First-principles data

rhombohedral Na6Bi2O(10-14) surface (No. 148) was studied in r²SCAN+rVV10, where its electron work function equals 2.40 eV.
Within r²SCAN+rVV10, tetragonal La2Ru(001) surface (No. 139) is found to have a surface energy of 0.72 J m-2.
Within DFT (r2SCAN), tetragonal LiPt3 (No. 139) is found to have a mass density of 17.11 g/cc, a decomposition energy ΔEd (compound minus competing phases) of 128 meV per atom, a cohesion energy of 5.00 eV atom⁻¹ and a DOS at EF of 1.08 per eV per atom.
monoclinic ordered Ba0.25Ca0.75O2 (No. 13) was studied in hybrid DFT (HSE06), where its calculated minimum direct energy gap equals 4.19 eV and its calculated E_gap with SO coupling equals 4.20 eV.
trigonal TiRu2OsAl2 (No. 164) was studied in RPBE (remark: +0.94 eV on another face), where its RPBE adsorption energy of H relative to that of O equals 0.46 eV.
Within DFT (r2SCAN), cubic Rb2Pb2O3 (No. 199) is found to have an atomic volume of 24.1 Å3/atom.
Within DFT (PBEsol), the (20-1) surface of CeCoGa (C2/m) (no spin) is found to have a surface energy of 1.42 J m-2.
monoclinic Li2Ag2Zn2GeSiO8 (No. 4) was studied in hybrid DFT (HSE06), where its atomic volume equals 12.1 Å3/atom.